According to PET-MAD-S 1.6 (machine-learned potential), TiHfGe2Si2(110) (#22) (4.4 Å thick film) has a surface energy of 1.19 J/m^2.
According to AM05, the (11-20) surface of TiRh (R-3m) (7.3 Å film) has a surface energy of 2.17 J/m^2.